{"formula": "YbNaTe2", "sg": "No. 166", "xc": "GGA-PBE", "static dielectric constant": 16}